First-principles data

With PBEsol, we obtain for a neutral tellurium monovacancy (next to 4 Sr and 2 Y) in tetragonal Sr₄YTe₅ [I4/m] (30-atom cell) a density of states within about 0.4 eV of the Fermi level of 0.369 states/eV per atom.

Calculations on substitutional thallium on the aluminum site in monoclinic Pt₄Pd₃Al [C2/m] (1 in 4) with HSE06 (remark: doubtful: it includes the strain energy of another functional's geometry) yield a substitution energy of 2.84 eV.

Calculations on the (110) surface of Zr3ZnO [Cmcm] (6.5 Å film) with r2SCAN yield a work function of 3.47 eV.

Calculations on substitutional vanadium on the titanium site in hexagonal Ti₃Nb₂Ge₃ [P6₃/mcm] (1 in 12) with r2SCAN (remark: doubtful) yield a net spin moment of the cell of 2.612 μB.

With HSE06, we obtain for chalcopyrite CdSiAs2 [I-42d] an elastic constant C44 of 48.50 GPa, a Poisson's ratio (Hill average) of 0.280, a longitudinal speed of sound in a polycrystal of 4.833 km/s, a transverse speed of sound in a polycrystal of 2.671 km/s and an elastic Debye temperature of 307.5 K.

Calculations on neutral boron at an interstitial site in tetragonal U₃Si₂C₂ [I4/mmm] (35-atom cell) with PBEsol yield a density of states within about 0.4 eV of the Fermi level of 1.680 states/eV per atom, a spin polarisation near the Fermi level of 25.91 %, a net spin moment of the cell of 11.41 μB and a largest spin moment on one atom of 1.235 μB.

Calculations on a (110) slab of CoPt₂Cu (about 8 Å thick, with Ir for the outermost Co) with HSE06 yield a density of states within about 0.2 eV of the Fermi level of 0.394 states/eV per atom, a spin polarisation near the Fermi level of -22.89 % and a largest spin moment on one atom of 2.455 μB.

Calculations on orthorhombic La₂Zn₂Al₃ [Cmcm] with HSE06 yield a bulk modulus of 65 GPa.

With HSE06, we obtain for a neutral Ba-on-Zr antisite in Ba3Zr2TaO9 [P-3m1] (30-atom cell, from the pure elements) (remark: doubtful: it includes the strain energy of another functional's geometry) a formation energy of 2.32 eV.

With HSE06, we obtain for tetragonal Sc₂In₃ [P4/m] (remark: doubtful: it includes the strain energy of another functional's geometry) a formation energy of -0.46 eV/atom.

Calculations on the (0 1 0) facet of orthorhombic ScCoP [Pnma] (9.3 Å film) with vdW-DF-cx (remark: doubtful: it includes the strain energy of another functional's geometry) yield a surface energy of 2.41 J/m2.

With MS0, we obtain for the (1 0 0) facet of tetragonal LaIrPdGa₂ [P4/nmm] (4.3 Å film) a work function of 3.41 eV.

With PBEsol, we obtain for a (001) slab of Y₄Ga₂N (about 15 Å thick (on the ordered crystal's own axes)) a work function of 2.86 eV.

Calculations on a neutral antimony antisite on the gallium site in trigonal Pb₃Ga₃Ge₂SbO₁₄ [P321] (46-atom cell, from the pure elements) with r2SCAN yield a formation energy of 3.09 eV.

Calculations on orthorhombic Cr₃Co₅ [Cmmm] with PET-OMat-S (machine-learned potential) yield a volume of 10.7 Å³/atom.

Calculations on Ba5S4Te [Immm] with MACE-MPA-0 (machine-learned potential) yield a formation energy of -2.00 eV/atom.